Computed values

* Ni<sub>3</sub>Pd<sub>2</sub> in R-3m, No. 166, (10-11) slab, 9.0 Å slab: r2SCAN+rVV10 net magnetic moment μ 0.62 μB per atom